DFT results

Task: estimate the DFT-r2SCAN result for orthorhombic ScAlGe (Cmcm).
Answer: plasma frequency 4.1 eV, square root of the mean-square Fermi velocity 0.59 ×10⁶ m/s, total density of states at EF (spin up + spin down) 0.32 per eV per atom, electron–phonon coupling constant λ 0.33, electron–phonon transport coupling constant λtr 0.32 and λtr-weighted median phonon energy 24 meV

Q: What does DFT-r2SCAN give for tetragonal Ba3Y2O6 (I4/mmm)?
A: The frequency ω of the strongest infrared-active mode is 238 1/cm, the highest infrared intensity among the vibrational modes is 2386 km/mol, the sum of infrared (IR) band intensities is 8463 km/mol and the highest polar LO phonon frequency is 647 1/cm.

Q: What does DFT-r2SCAN give for rhombohedral BiInO3 (bismuth indate) (R3c) (remark: signs depend on the cell's orientation)?
A: The electronic contribution to the electro-optic coefficient r13 is 0.92 pm/V, the electronic contribution to the electro-optic coefficient r51 is 0.99 pm/V, the electronic contribution to the electro-optic coefficient r33 is 0.77 pm/V and the electronic contribution to the electro-optic coefficient r22 is 0.30 pm/V.

Task: estimate the DFT-r2SCAN result for rhombohedral BiGaO3 (R3c).
Answer: ordinary refractive index 2.370 and refractive index for polarisation parallel to the c-axis 2.304